formula; symmetry; method; remark; energy of mixing ΔE_mix (reference states: Nb5O2 and Nb5Se2, both in space group I4/mmm) [meV/atom]
orthorhombic Nb5 O1 Se1; Cmmm; r2SCAN+D3(BJ); doubtful: the cell and its end members may not have kept one structure; 82.61